Computed values

Q: What does HSE06 on r2SCAN+rVV10 geometries give for Pca2₁ ZrO2 with 12.5% Ti on the cation sites ((111) film, -2% biaxial strain, Zr28Ti4O64 SQS cell, homogeneous polarization switching with polar and spacer layers interchanged) (remark: not checked against measurements)?
A: The switching barrier is 22.3 meV per formula unit.

Task: estimate the B3LYP-D4/C-PCM result for the first intermediate in the aqueous oxidation of the Si-Si bond of SiF3-SiH2PH2 (a cluster model of phosphorus-doped silicon) by H2O2 (3 further explicit waters, etchant at 1 mol/L, multistep oxidation; at this point: adduct).
Answer: Si-Si distance (bond to the leaving group) 2.345 Å, Si-O distance (new bond) 2.023 Å and angle between the new bond and the bond to the leaving group 87 degrees

Task: estimate the r2SCAN+rVV10 on r2SCAN geometries result for the recoil ejection of F from the surface of amorphous HfO2 with 6.7 OH per nm², then modified (added HF: 0.8 per nm²) (1.19 nm² slab at 0 K, F launched along the outward normal from 0.48 Å below the top atom, 1 bond to substrate Hf) (remark: not checked against measurements; a learned potential made the glass).
Answer: frozen-atom removal energy (to take neutral F far away with every atom frozen) 7.39 eV

Task: estimate the binary-encounter-Bethe (BEB) theory on Hartree-Fock orbitals with an ωB97M-V threshold result for gaseous CoClBr (name: bromochlorocobalt) (remark: not checked against measurements).
Answer: total electron-impact ionization cross section at 12 eV 0.116 Å²

Task: estimate the result of a mean-field microkinetic model on r2SCAN+rVV10//rev-vdW-DF2 (worse than guessing on published processes) for thermal ALD of RuAl on Al/Ru-terminated RuAl(110) from RuO4, then AlH(CH3)2 (doses: 10 Pa for 2 s then 100 Pa for 10 s, with 5 s purges) (remark: this model missed its lab check; saturation is unsure, as dense layers rebuild the surface; the slab's lower magnetic state isn't used; the cycles deposit an excess of the co-reactant's metal, off the film's composition, with solid C favoured; the amount may depend on the film's assumed reach; not yet steady).
Answer: net Al growth per cycle (400 °C) 58 atoms/nm² and net Ru growth per cycle (400 °C) 6.7 atoms/nm²

Task: estimate the r2SCAN + Landauer transport result for titanium substituting for Co at the Σ5 (310)[001] symmetric tilt grain boundary in fluorite CoSi2 (solute coverage 1.12 atoms/nm²) (remark: this method missed its lab check on pure metals' clean boundaries; a lower structure may exist; a lower, rearranged form isn't counted; may not be converged).
Answer: specific resistance added to the clean boundary's 0.18 fΩ m², specific resistance 2.53 fΩ m², mean electron reflection probability 66.8 % and Landauer conductance per area 0.2639 ×10¹⁵ S/m²

Task: estimate the hybrid DFT (HSE06) result for Os on In's site in bixbyite In2O3 (Ia-3) (charge +1, spin 1, on the In site with 6 O at a mean 2.18 Å, about Ci symmetry, nucleus: In with 6 O at 2.11 to 2.22 Å, 3.83 Å from the atom with the most spin, mean of 2 alike).
Answer: quadrupole coupling eQVzz/h of ¹¹⁵In -140 MHz, field-gradient asymmetry η 0.30, net spin on the atom (in its Voronoi cell) 0.003 electrons, net s spin on the atom (in its PAW sphere) 0.002 electrons, net p spin on the atom (in its PAW sphere) 0.002 electrons and net d spin on the atom (in its PAW sphere) 0.001 electrons

Task: estimate the r2SCAN+rVV10 result for a 3-atom Pt cluster on β-Si3N4(10-10) with 4.5 NH2 and 4.5 NH per nm² (unreacted on the surface) (remark: this method missed its lab check; may include a change of the surface itself).
Answer: energy of the heaped or upright form less the flat-lying form 0.22 eV